Q: What does N12 give for AsRbZn (#129) (using the KZnAs cell parameters)?
A: The calculated bandgap energy is 0.0 eV.